Simulation summary

Compound  Case  Theory  Shortest bond from adsorbate B to surface Ru [Å]  Shortest bond from adsorbate H to surface Ru [Å]  Longest B-H bond length within the adsorbate [Å]
BH2 on Ru(0001) with 3.1 Me-amd nm⁻² preadsorbed  1.59 nm² cell, Me-amd: N,N'-dimethylacetamidinate  rev-vdW-DF2  2.12  1.73  1.36